hexagonal Ru (ruthenium) (P63/mmc), substitutional Sc on the Ru site at a prismatic ⟨a⟩ edge dislocation, Burgers vector 1/3⟨11-20⟩, line along [0001], glide plane (1-100), one defect per 8.5 Å of line by RPBE on PBEsol geometries (remark: the same calculation in r2SCAN missed its lab check in other metals) → E_b to the dislocation, positive if attractive 2.20 eV
vacuum-separated HfO2 (001) slab containing 6 cation planes and constructed from the non-centrosymmetric orthorhombic structure (space group Pca2_1), polar axis c, 1×2 cell, with 2 × (OH⁻ added on the positive face and H⁺ added on the negative face), doped with 2 In for Hf and 1 O vacancy per 52 Å² cell, dopants in the outermost cation layer at the polarization's positive face by PBEsol on r2SCAN+rVV10 geometries (remark: not checked against measurements; includes a lasting rearrangement of the host; sensitive to the arrangement of H) → Δ[E_vac(+P face) − E_vac(−P face)] on doping 0.67 eV
the aqueous equilibrium [Zn(H2O)6]²⁺ ⇌ [Zn(OH)(H2O)5]⁺ + H⁺ by DLPNO-CCSD(T)/CBS//B3LYP-D4 plus ωB97M-V/SMD solvation with no outer waters and a literature proton hydration energy (remark: the same calculation in ωB97M-V/SMD missed its lab check; the method's mean absolute error on like measurements is 4.4 log units) → pKa value at 25 °C 9.3
α-cristobalite SiO2(101) at a single-silanol coverage of 4.9 groups/nm², etch step (*O)2(*S)SiF + HF(g) + H2O(g) → (*O)2SiF2 + *SH + H2O(g) (HF breaking the Si-S back bond, with H2O as the proton's relay; S in place of one of the site's O neighbours), 1.63 nm² cell by HSE06-D3(BJ)//r2SCAN+rVV10 with a ωB97M-V cluster correction (remark: not checked against measurements) → E(slab with both reactants co-adsorbed) − E(slab) − ΣE(isolated molecules) -1.25 eV, overall reaction energy (isolated reactants to isolated products) -0.08 eV, final-state energy relative to the separated reactants (products still adsorbed) -0.48 eV, desorption energy E_des of the volatile product 0.40 eV
AlB2-type scandium diboride, (10-10) top surface, current in that plane and perpendicular to [-12-10], single crystal with fully diffuse surfaces by r2SCAN + a Boltzmann size-effect model (remark: not checked against measurements; its bulk resistivity comes from a calculation that missed its lab check) → 295 K resistivity of a 5 nm-thick film 18.4 μΩ-cm, 295 K resistivity of a 10 nm-thick film 14.0 μΩ-cm, 295 K resistivity of a 20 nm-thick film 11.5 μΩ-cm
3C-SiC:Bi (F-43m, 0.926% of Si sites, [Bi] = 4.5×10²⁰ cm⁻³), periodic array of neutral dopants, at the undoped r2SCAN lattice, no spin-orbit coupling by LAK on r2SCAN geometries (remark: not checked against measurements) → band velocity at E_F normalised to the undoped value after correction for band folding by the dopant array 0.99, Bloch spectral weight of the unfolded band at the Fermi level E_F 99 %, bismuth admixture in the band at the Fermi energy 1.9 %, Fermi-surface band character from the original atom on the dopant site, before substitution 0.7 %
the reaction OH* → H* + O* on Rh(211) precovered with 7.5 O per nm², 1.07 nm² cell by harmonic transition-state theory on rev-vdW-DF2 (remark: this method missed its lab check on clean surfaces' barriers) → log10 of the forward rate constant in s⁻¹ at 200 °C 2.1, log10 of the forward rate constant in s⁻¹ at 300 °C 4.0, log10 of the forward rate constant in s⁻¹ at 400 °C 5.4, base-10 logarithm of the per-site reverse rate constant in s⁻¹ at 300 °C and unit coverages 11.0
monoclinic (P21/c) ZrO2 with Bi on 12.5% of the cation sites and compensating vacancies on 3.12% of the O sites, stress-free, one quasi-random Zr28Bi4O62 cell by LDA (remark: not checked against measurements) → average ion-clamped dielectric constant ε_∞ 5.44